With GGA-PBEsol, we obtain for a neutral P-site vacancy (V_P) (next to 3 Al and 1 In) in CuPt-ordered InAlP2 in R3m (28 atoms per supercell) a total spin magnetic moment of the cell of 1 μB and a largest local magnetic moment (spin contribution) of 0.049 μB.
With SevenNet-l3i5 (machine-learned potential), we obtain for Y2HfZrO7 in Imma a VRH shear modulus G of 88.21 GPa, an aggregate Young's modulus Y (VRH) of 225.1 GPa, a highest phonon frequency at q = 0 for the cell used in the calculation of 769.0 cm^-1, a ΔE_mix vs. Fd-3m Y2Hf2O7 and Fd-3m Y2Zr2O7 of -0.148 meV atom⁻¹, a Poisson's ratio from the Hill-averaged bulk and shear moduli of 0.276 and a polycrystalline P-wave velocity of 6.723 km s⁻¹.
Calculations on the (0001) corundum-type gallium(III) oxide surface (11.2 Å slab) with PET-MAD-S 1.6+D3(BJ) (machine-learned potential) yield an E_surf of 1.45 J/m2.
Calculations on WCrSi4 in C2/m with SevenNet-l3i5 (machine-learned potential) (remark: without LO-TO splitting) yield a highest phonon wavenumber at q = 0 (without LO–TO splitting) of 452 cm^-1.
With GGA-PBEsol, we obtain for a neutral Sn-site vacancy (V_Sn) (next to 3 C) in Sn3Si5C4Ge4 in P3m1 (48 atoms per supercell, pure elements as reference) a formation energy E_f of 0.76 eV.
Calculations on the (11-20) CdZn2S2Se surface in P3m1 (7.9 Å slab) with PBE+D3(BJ) yield an ionisation energy of 5.86 eV.
With GGA-PBEsol, we obtain for the (001) surface of BiSb in P2/m (12.8 Å film) a mean nearest-neighbor separation of 2.947 Å, a distance between the top and bottom atomic planes of the slab of 9.478 Å and a shortest nearest-neighbor distance of 2.878 Å.
With HSE06@PBE, we obtain for a sheet of Bi2In2As3Br3 in Cm (1 layer) (remark: doubtful) an EA of 4.70 eV.
With PET-OMAD-S (machine-learned potential), we obtain for the (11-20) surface of ScInAlN3 in P3m1 (7.9 Å film) an E_surf of 2.23 J/m2.
With r²SCAN, we obtain for HfNb2TiSi4 in R3m a density of states N(E) averaged over approximately EF ± 0.4 eV of 0.510 states/eV per atom.
With GGA-PBEsol, we obtain for CaCdSn2O6 in R3 a conduction-band effective mass of 0.23 m₀.
Calculations on the (010) SiSn surface in Amm2 (H-terminated 6.4 Å slab) with GGA-PBE yield an ionisation energy of 4.34 eV.
With r²SCAN, we obtain for PbNbO3 in Pm-3m an a of 4.057 Å.
With GGA-PBE, we obtain for beta-molybdenum digermanide a density of states N(E) averaged over approximately EF ± 0.4 eV of 0.269 states/eV per atom.
Calculations on B4PN3 in P-43m with GGA-PBEsol yield a mh* (harmonic average over directions) of 0.412 m₀, a VRH shear modulus G of 267.4 GPa, an aggregate Young's modulus Y (VRH) of 613.5 GPa, a highest phonon frequency at q = 0 for the cell used in the calculation of 1160 cm^-1 and a ΔE_mix vs. F-43m BN and F-43m BP of 485.9 meV atom⁻¹.
Calculations on a two-dimensional (2D) nanosheet of boron nitride in P-6m2 (number of layers: 4) with rev-vdW-DF2 yield a cleavage energy Ecl of 0.39 J/m2.
With GGA-PBE, we obtain for tetragonal lanthanum dicarbide in I4/mmm a density of states N(E) averaged over approximately EF ± 0.4 eV of 0.343 states/eV per atom.
Calculations on Sn substituting for Hf (Sn_Hf) (4-fold site) in Hf4CN2 in I-4m2 (1 of 20 replaced) with LDA yield a density of states N(E) averaged over approximately EF ± 0.4 eV of 0.437 states/eV per atom.
Calculations on CdMg3SeS3 in Pmm2 with GGA-PBEsol yield a static dielectric constant ε0 of 7.5.
With GGA-PBE, we obtain for B3C6PN2 in P1 (remark: doubtful: it includes the strain energy of another functional's geometry) a ΔHf of -0.01 eV atom⁻¹.
Calculations on Ni4AuCuSn2 in R-3m with MACE-MPA-0 (machine-learned potential) yield an elastic modulus C44 of 27.67 GPa and a Poisson's ratio from the Hill-averaged bulk and shear moduli of 0.418.
With GGA-PBE, we obtain for Bi substituting for Si (Bi_Si) in vanadium disilicide in P3112 (1 of 18 replaced) an energy of substitution of 3.62 eV.
Calculations on the (001) TiGe2O6 surface in C2 (11.7 Å slab) with GGA-PBE yield an EA of 4.22 eV.
With GGA-PBEsol, we obtain for the (100) surface of TiSnO4 in I-4m2 (5.8 Å film) an E_surf of 0.76 J/m2.